Calculated properties

## amorphous Na2Si2O5, one He atom, at one cell's bottleneck, in a ring of 3 Na, 2 Si and 5 O atoms, centred 1.96 Å from the nearest atom of the undisturbed glass, closest contact He to Na 2.12 Å, at the transition state
r2SCAN+rVV10 results
remark: a learned potential made the glass
QTAIM charge of He: -0.02 e
largest single-atom displacement of the glass network: 0.21 angstrom
glass deformation energy E_def: 0.11 eV

## amorphous MgAl2O4, one He atom, at one cell's lowest site, centred 2.47 Å from the nearest atom of the undisturbed glass, closest contact He to Al 2.49 Å, at rest
r2SCAN+rVV10 results
remark: a learned potential made the glass
QTAIM charge of He: -0.04 e
largest single-atom displacement of the glass network: 0.05 angstrom
glass deformation energy E_def: 0.01 eV

## CaMgSi₂O₆ in non-crystalline form, one He atom, at rest in the deepest energy well of a single cell, centered 2.9 Å from the closest atom of the undisturbed matrix, with a closest contact of 2.91 Å between He and O
r2SCAN+rVV10 results
remark: a learned potential made the glass
QTAIM charge of He: -0.01 e
largest single-atom displacement of the glass network: 0.06 angstrom
glass deformation energy E_def: 0.00 eV

## Ti2AlC [P63/mmc], He trapped at a vacancy of Ti, He next to 3 Ti, one Al atom moved from its own site to a site of Ti
r2SCAN results
net Bader charge of helium: -0.09 e
He Bader volume: 6.9 Å3

## GeO₂ in non-crystalline form, one He atom, at one cell's bottleneck, in a ring of 7 Ge and 7 O atoms, centred 2.27 Å from the nearest atom of the undisturbed glass, closest contact He to O 2.55 Å, at the transition state
r2SCAN+rVV10 results
remark: a learned potential made the glass
QTAIM charge of He: -0.02 e
largest single-atom displacement of the glass network: 0.33 angstrom
glass deformation energy E_def: 0.05 eV